Simulation summary

| Formula | Symmetry | System | Theory | Remark | Result |
|---|---|---|---|---|---|
| gas-phase dissociative ionization e⁻ + AsH2(NHtBu) → AsH(NHtBu)⁺ + H + 2 e⁻ | - | - | B2GP-PLYP-D3(BJ)//ωB97X-D3(BJ) | not checked against measurements | Eth (thermochemical, 0 K) 9.40 eV |
| Os | P63/mmc | free-standing 1.9 nm thick (10-10) film, 16 atomic layers, both faces Os-terminated and cut 0.79 Å above the next layer, 300 K, current along [1-210] | RPBE on rescaled r2SCAN geometries | not checked against measurements; functionals differ widely on its moments | width-normalized ballistic conductance 27.9 G₀/nm; conductance per unit cross-section in the ballistic limit 1.13 ×10¹⁵ S/m²; ballistic conductance per unit area relative to bulk 0.966; conductivity relative to bulk at the same constant relaxation time 0.780; G↑/(G↑ + G↓) in the ballistic limit (↑ = majority spin) 51 % |
| SiO2 on (110) silicon | - | Si atom (bonded to 3 O at 1.61 to 1.64 Å and 1 Si at 2.31 Å; 1.5 Å from the defect's centre; 2.1 Å into the amorphous SiO2 from the interface) at an O vacancy (charge 0; 2.5 Å into the amorphous SiO2 from the interface) in a stack | PBEsol ΔSCF on HSE06 geometries | atoms' shifts narrowly missed their lab check; one small model of the interface; the frozen core made Si's shifts 12% too large in test molecules; includes this model's interface dipole | Si 2p binding energy minus its mean over interior atoms of the silicon without the defect 2.34 eV; Si 2p core-level shift in the initial-state approximation, relative to the average for atoms inside the silicon in the absence of the defect 0.74 eV; contribution of final-state effects to ΔEB(Si 2p), measured from the mean EB inside the Si without the defect 1.60 eV |
| suspended 8-cation-layer-thick TiO2 membrane cut parallel to the (100) plane of anatase (I41/amd) | - | 2×1 slab model with a 72 Å² cross section, 4 H2O added to each of its two faces | PBEsol on r2SCAN+rVV10 geometries | not checked against measurements; these methods wrongly put other TiO2 phases below rutile | E_rel (refs. bulk P42/mnm rutile and free H2O, 0 K) -102.4 meV per cation; E_bulk(parent crystal) − E_bulk(rutile, P42/mnm) -63.4 meV per cation |
| two-atom system of uncharged He and B in free space | - | lowest-lying state found, taken as positive with the positive pole at B | scalar-relativistic r2SCAN | - | dipole moment μ at an interatomic distance of 0.05 Å 0.02 D; dipole moment μ at an interatomic distance of 0.07 Å 0.07 D; dipole moment μ at an interatomic distance of 0.1 Å 0.33 D; dipole moment μ at an interatomic distance of 0.125 Å -0.46 D; dipole moment μ at an interatomic distance of 0.15 Å -0.65 D; dipole moment μ at an interatomic distance of 0.2 Å -1.05 D |
| the reaction BH2N(C(CH3)(NCH3))(CH3)* → BHN(C(CH3)(NCH3))(CH3)* + H* on Ru(0001) | - | - | rev-vdW-DF2 | - | breaking B-H bond distance at the TS 2.02 Å; abs(ν_imag) at the TS, rigid slab 378 cm-1; net Bader charge of the adsorbate at the transition state -0.52 e; zero-point vibrational energy correction to the forward reaction barrier -0.09 eV |
| gas-phase dissociation MoCpF → MoCp + F | - | - | PBE0-D3(BJ)//ωB97X-D3(BJ) | not checked against measurements | BDE at 0 K 6.38 eV |
| the third transition state in the aqueous cleavage of the Si-O bond of SiF3-OSi(CH3)3 (a cluster model of a silylated oxide or low-k film) by water (helped by H3PO4) | - | 3 further explicit waters, etchant at 1 mol/L, associative path; at this point: H transfer | ωB97M-V/SMD//B3LYP-D4 | - | WBI of the Si–O bond to the leaving group 0.50; IAO-derived charge of the silicon center 2.01 e; q_IAO(leaving O) -0.90 e |